Computed values

Formula	Space group	Case	Method	Substitutional energy [eV]
Sc4CoNi3	P4/mmm	Fe substituting for Ni (site 2 of 2), 1 in 12	DFT-PBEsol	0.74